Computed values

compound  system  theory  remark  ΔE vs. bulk rutile (P42/mnm) + free HF at 0 K [meV per cation]  E<sub>bulk</sub>(parent crystal) − E<sub>bulk</sub>(rutile, P42/mnm) [meV per cation]
4-cation-layer unsupported (101) slab of anatase TiO<sub>2</sub> (space group I41/amd)  4 adsorbed HF per face in a 2×1 cell (39 Å²)  r2SCAN on r2SCAN+rVV10 geometries  not checked against measurements; these methods wrongly put other TiO2 phases below rutile  -368.8  -42.5